Calculated properties

According to r2SCAN+rVV10, Tl2PtI5 (P2/m) has a magnetization M of 0.0 μ_B/atom.
At the r2SCAN+U level, tetragonal K$_3$Mn$_2$F$_7$ (I4/mmm) shows a magnetization M of 0.0 μ_B/atom.
According to r2SCAN+rVV10, orthorhombic PbTaS$_3$ (Pma2) has a formation energy of -1.0 eV per atom.
At the r2SCAN meta-GGA level, CoIr (P4/mmm) shows a magnetization M of 0.0 μ_B/atom.
At the r2SCAN meta-GGA level, orthorhombic TiNbTc (Pnma) shows a cell volume per atom of 16 A^3/atom.
At the r2SCAN meta-GGA level, hexagonal W$_4$Re$_3$B$_3$ (P6$_3$mc) (no spin) shows a shear modulus of 163 GPa and a Young's modulus (Y) of 425 GPa.
At the r2SCAN meta-GGA level, tetragonal Zr$_2$PtIn$_8$ (P4/mmm) shows an incompressibility of 87 GPa.
According to r2SCAN meta-GGA, Cs4Sn3Br12 (R-3m) (temperature: 300, doping: 20) has a N$_v$*K* for electrons (n = 10²⁰ cm⁻³, T = 300 K) of 2.1, a best-to-worst-axis S²σ ratio at 300 K, at the electron concentration that maximises the best-axis S²σ of 53.8, a p-type N$_v$*K* at 300 K and a carrier density of 10²⁰ cm⁻³ of 5.9 and a peak σS² along the most favourable axis relative to σS² along the least favourable axis at equal p-type doping (300 K) of 1.1.
At the r2SCAN meta-GGA level, KInBr3 (P-3) shows a formation energy of -1.4 eV per atom.
At the r2SCAN+U level, Li2FeSnO4 (C2/c) shows a formation energy of -1.9 eV per atom.
According to DFT (PBE), EuNi2As2 (I4/mmm) has a maximum magnetic moment on an individual atom of 6.68 Bohr magnetons, a magnetization of 0.00 T, an abs(P(E$_F$)) of 0.0 % and a lowest energy among non-FM spin configurations, referenced to FM of -14 meV per magnetic atom.
According to r2SCAN meta-GGA, hexagonal Ta$_3$B$_8$ (P6/mmm) has an incompressibility of 275 GPa.